First-principles data

Within r²SCAN+rVV10, LiGdHg₆Cd₄Te₄Se₈ (P1, no. 1) (remark: the magnetic order is undecided) is found to have a maximum atomic magnetic moment μ_max of 7.00 μB, a J_s of 0.11 T and an energy change from FM to the most stable non-FM ordering of 0.0 meV per magnetic atom.
Within r²SCAN, CuOsO₄ (P2/c, no. 13) is found to have a maximum atomic magnetic moment μ_max of 0.55 μB, a J_s of 0.18 T and a magnitude of the spin polarization at the Fermi level of 70 %.
Ag7MnTiV7O8F32 (P1) was studied in r²SCAN (remark: the magnetic order is undecided), where its maximum atomic magnetic moment μ_max equals 4.06 μB, its J_s equals 0.08 T and its energy change from FM to the most stable non-FM ordering equals 0.0 meV per magnetic atom.
Within OFR2, Mn3Co2 (R-3m) is found to have a maximum atomic magnetic moment μ_max of 1.98 μB, a J_s of 0.00 T, a magnitude of the spin polarization at the Fermi level of 0.00 % and an energy change from FM to the most stable non-FM ordering of -64 meV per magnetic atom.
Cu₁₃O₇ (P1̄, no. 2) was studied in r²SCAN+U+rVV10, where its maximum atomic magnetic moment μ_max equals 0.44 μB, its J_s equals 0.00 T and its energy change from FM to the most stable non-FM ordering equals -2 meV per magnetic atom.
Within r²SCAN+U, Ca₇Fe₈BTe₈O₄₈ (P1, no. 1) (remark: the magnetic order is undecided) is found to have a maximum atomic magnetic moment μ_max of 3.99 μB, a J_s of 0.42 T and an energy change from FM to the most stable non-FM ordering of 1 meV per magnetic atom.
Within r²SCAN, CaCdFeAlO₅ (P2₁2₁2₁, no. 19) is found to have a maximum atomic magnetic moment μ_max of 3.78 μB, a J_s of 0.00 T and an energy change from FM to the most stable non-FM ordering of -233 meV per magnetic atom.
Within r²SCANh, AlReO₄ (C2/m, no. 12) is found to have a maximum atomic magnetic moment μ_max of 0.37 μB and a J_s of 0.00 T.
NaGdZn6V16O48 (P1) was studied in r²SCANh (remark: the magnetic order is undecided), where its maximum atomic magnetic moment μ_max equals 6.86 μB and its J_s equals 0.09 T.
Within r²SCAN+U, MgCoO₂ (P4/m, no. 83) is found to have a maximum atomic magnetic moment μ_max of 2.60 μB, a J_s of 0.00 T and an energy change from FM to the most stable non-FM ordering of -57 meV per magnetic atom.
Co₃Ru₃In₂Al₄ (P4/mmm, no. 123) was studied in r²SCAN, where its maximum atomic magnetic moment μ_max equals 1.07 μB, its J_s equals 0.00 T, its magnitude of the spin polarization at the Fermi level equals 0.00 % and its energy change from FM to the most stable non-FM ordering equals -71 meV per magnetic atom.
Mg₂MnTiN₄ (P2/m, no. 10) was studied in PBEsol, where its maximum atomic magnetic moment μ_max equals 2.27 μB, its J_s equals 0.00 T and its energy change from FM to the most stable non-FM ordering equals -54 meV per magnetic atom.
Within r²SCAN, Y₂CoSe (Cmcm, no. 63) is found to have a maximum atomic magnetic moment μ_max of 1.57 μB, a J_s of 0.00 T, a magnitude of the spin polarization at the Fermi level of 0.00 % and an energy change from FM to the most stable non-FM ordering of -54 meV per magnetic atom.
Within r²SCAN, CoNi₆Ge (Fm3̄m, no. 225) is found to have a maximum atomic magnetic moment μ_max of 2.13 μB, a J_s of 0.67 T, a magnitude of the spin polarization at the Fermi level of 66 % and an energy change from FM to the most stable non-FM ordering of 26 meV per magnetic atom.
Within r²SCAN, Ta₅WCrC₅ (Cm, no. 8) is found to have a maximum atomic magnetic moment μ_max of 2.31 μB, a J_s of 0.00 T, a magnitude of the spin polarization at the Fermi level of 0.00 % and an energy change from FM to the most stable non-FM ordering of -5 meV per magnetic atom.
Mn4Ni9Cd8 (P4/m) was studied in r²SCAN, where its maximum atomic magnetic moment μ_max equals 3.63 μB, its J_s equals 0.67 T, its magnitude of the spin polarization at the Fermi level equals 18 % and its energy change from FM to the most stable non-FM ordering equals 4.6 meV per magnetic atom.
GdY₁₇Ga₆O₃₆ (Cm, no. 8) was studied in PBE0 (remark: the magnetic order is undecided), where its maximum atomic magnetic moment μ_max equals 6.87 μB and its J_s equals 0.10 T.
V₅Mn₄Fe₂ (R3̄m, no. 166) was studied in r²SCAN, where its maximum atomic magnetic moment μ_max equals 2.72 μB, its J_s equals 0.35 T and its magnitude of the spin polarization at the Fermi level equals 27 %.
Within r²SCAN, Mn2Co3Ni (Cmmm) is found to have a maximum atomic magnetic moment μ_max of 3.27 μB, a J_s of 2.11 T, a magnitude of the spin polarization at the Fermi level of 59 % and an energy change from FM to the most stable non-FM ordering of 69 meV per magnetic atom.
Cs₄Ta₂Ni₃Zn₂As₇ (P1, no. 1) was studied in r²SCAN+rVV10, where its maximum atomic magnetic moment μ_max equals 0.56 μB, its J_s equals 0.00 T, its magnitude of the spin polarization at the Fermi level equals 0.00 % and its energy change from FM to the most stable non-FM ordering equals -21 meV per magnetic atom.
CoRh₄Cd₂SiB₂ (P4/mbm, no. 127) was studied in r²SCAN, where its maximum atomic magnetic moment μ_max equals 0.64 μB, its J_s equals 0.04 T, its magnitude of the spin polarization at the Fermi level equals 18 % and its energy change from FM to the most stable non-FM ordering equals 4 meV per magnetic atom.
Sc₄CoRu₃ (I4/mmm, no. 139) was studied in r²SCAN, where its maximum atomic magnetic moment μ_max equals 1.32 μB, its J_s equals 0.00 T, its magnitude of the spin polarization at the Fermi level equals 0.00 % and its energy change from FM to the most stable non-FM ordering equals -81 meV per magnetic atom.
HfNi₁₄Al (P4/mmm, no. 123) was studied in r²SCAN, where its maximum atomic magnetic moment μ_max equals 0.92 μB, its J_s equals 0.44 T, its magnitude of the spin polarization at the Fermi level equals 71 % and its energy change from FM to the most stable non-FM ordering equals 55 meV per magnetic atom.
Within r²SCAN, Ba₃FeNb₃₂O₅₆ (P1, no. 1) (remark: the magnetic order is undecided) is found to have a maximum atomic magnetic moment μ_max of 3.22 μB and a J_s of 0.04 T.